Simulation summary

formula & space group & system & functional & theoretical minimum direct energy gap [eV] & strain energy [meV per atom] & uniaxial stress (+ tensile, − compressive) [GPa] \\
\hline
brownmillerite Sr2In2O5 & Ima2 & -1.5% uniaxial strain along [010], other dimensions held & HSE06 & 2.375 & 2.291 & -2.873 \\